tetragonal Ca2Pt4AgGe3 in P-4m2, no. 115 was studied in r2SCAN (remark: elastically unstable), where its elastic tensor component C11 equals 128 GPa, its elastic tensor component C12 equals 83.2 GPa, its elastic tensor component C13 equals 118 GPa, its elastic tensor component C33 equals 178 GPa, its elastic tensor component C44 equals 24.0 GPa and its elastic tensor component C66 equals -15.8 GPa.

Within r2SCAN, trigonal Lu2CH2 in P-3m1, no. 164 is found to have a reflectivity for light of wavelength 450 nm of 28 %, a reflectivity for light of wavelength 550 nm of 36 %, a reflectivity for light of wavelength 633 nm of 35 % and a reflectivity for light of wavelength 650 nm of 34 %.

Within r2SCAN, Ta2VRu3 in Pmma is found to have a mean net atomic charge of Ta from Bader analysis of 1.16 e, a mean net atomic charge of V from Bader analysis of 1.15 e and a mean net atomic charge of Ru from Bader analysis of -1.15 e.

tetragonal Cu2SiTe4 in I-42m, no. 121 was studied in r2SCAN+rVV10, where its avg. Bader vol. (Cu) equals 16.1 Å³, its avg. Bader vol. (Si) equals 17.0 Å³ and its avg. Bader vol. (Te) equals 34.9 Å³.

CaScNi2As2 in P63/mmc was studied in r2SCAN, where its free-carrier plasma energy without interband screening equals 3.56 eV, its lowest unscreened intraband plasma energy over electric-field directions equals 3.21 eV, its energy of the lowest plasmon mode equals 15.51 eV, its solar absorptivity of the opaque material equals 57 %, its luminous transmittance of a 10 nm thick film equals 32 % and its hyperbolic window width equals 0.00 eV.

Within r2SCAN+rVV10, tetragonal FrNaCdSe2 in I-4m2, no. 119 is found to have an atomic volume of 31 Å^3/atom.

Within r2SCAN+rVV10, tetragonal BaSnTe2F in P4/nmm, no. 129 is found to have a hyperbolic window width of 0.26 eV and an absorptive part ε2 of the interband dielectric function averaged from 800 to 2500 nm of 7.5.

Within r2SCAN, monoclinic Hf3CuSi3 in C2/m, no. 12 is found to have an absorption cross section per unit volume of a small sphere in water from 400 to 700 nm of 13 μm²/μm³ and an absorption cross section per unit volume of a small sphere in water from 700 to 1350 nm of 4.8 μm²/μm³.